Calculated properties

Compound & Symmetry & System & Functional & Remark & Ionization potential (IP) [eV] \\
\hline
Sr$_{2}$GeAsSb & P$\bar{1}$ & (100) surface plane, 13.5 Å slab & rVV10 & - & 3.73 \\
WMoS2Se2 & Pmc21 & sheet, 2 layers & HSE06+D3(BJ) & - & 5.62 \\
AgInSe$_{2}$ & Pna2$_{1}$ & (100) surface plane, 14.6 Å slab & HSE06 & - & 6.13 \\
C$_{3}$NH$_{5}$Br & - & I on the Br site in a sheet, doped with 16.7% iodine & PBEsol & doubtful & 6.52 \\